Experimentally, PbF2 (Fm-3m) has a band gap of 5.0 eV (CaF2 type, approximate). Calculations on lead fluoride (PbF2) [Fm-3m, no. 225] with optB88-vdW yield a calculated smallest direct gap of 4.61 eV.